Simulation summary

At the r2SCAN+D3(BJ) level, In substituting for Mo in TaMoS3Te (P2/m) (1 in 4) shows a density of states within about 0.4 eV of the Fermi level of 0.419 states/eV per atom.
According to rVV10, a neutral Cu interstitial in Hf3Ta2S5Se5 (P3m1) (45-atom cell) has a density of states within about 0.4 eV of the Fermi level of 0.386 states/eV per atom.